Computed values

When ZrSn₂GeO₈ (I4̄, No. 82) is calculated with PBE, the energy of formation is -1.96 eV/atom. We ran MACE-MPA-0 (machine-learned potential) on Ga4Al4SiGe3O20 (P1) and found that its energy of formation is -2.41 eV/atom. When ordered Mg₀.₂Cd₀.₂Zn₀.₆Se (R3m, No. 160) is calculated with PET-MAD-S 1.6 (machine-learned potential), the energy of formation is -0.95 eV/atom. We ran PBE on aluminum tantalate (P2/c, No. 13) and found that its energy of formation is -2.93 eV/atom. We ran MACE-MPA-0 (machine-learned potential) on Ge₂NPO (Cc, No. 9) and found that its energy of formation is -0.43 eV/atom. When CaCu₅ (P6/mmm, No. 191) is calculated with LDA (remark: doubtful: it includes the strain energy of another functional's geometry), the energy of formation is -0.11 eV/atom. When Pt₂Pd₃ (Immm, No. 71) is calculated with PBEsol (remark: doubtful: it includes the strain energy of another functional's geometry), the energy of formation is 0.00 eV/atom. We ran PBE on Cs2Ni3Se4 (Fmmm) and found that its energy of formation is -0.66 eV/atom. When Cd2SSe (R3m) is calculated with PBEsol, the energy of formation is -0.60 eV/atom. We ran LDA on Fe2Ni2Tl2Te3S (C2) (remark: not the ground state; doubtful: it includes the strain energy of another functional's geometry) and found that its energy of formation is -0.10 eV/atom. When Co3NiAg4Cu8 (P3m1) is calculated with PET-OMat-S (machine-learned potential), the energy of formation is 0.21 eV/atom. We ran LAK on TiTa₄VC₄ (C2/m, No. 12) (remark: doubtful: it includes the strain energy of another functional's geometry) and found that its energy of formation is -0.73 eV/atom. As measured, PbS (Fm-3m) has a formation enthalpy of -100 kJ/mol (298 K). We ran SCAN on galena (lead(II) sulfide) (remark: doubtful: it includes the strain energy of another functional's geometry) and found that its energy of formation is -0.63 eV/atom. Measurements on GaS (hexagonal, P63/mmc) find a formation enthalpy of -209.2 kJ/mol (298 K). We ran PET-OMAD-S+D3(BJ) (machine-learned potential) on gallium(II) sulfide (R3̄m, No. 166) and found that its energy of formation is -0.73 eV/atom. We ran WC on CuBiO₃ (R3̄c, No. 167) and found that its energy of formation is -0.78 eV/atom. We ran LDA on Ta2S5 (C2/m) (remark: doubtful: it includes the strain energy of another functional's geometry) and found that its energy of formation is -0.96 eV/atom.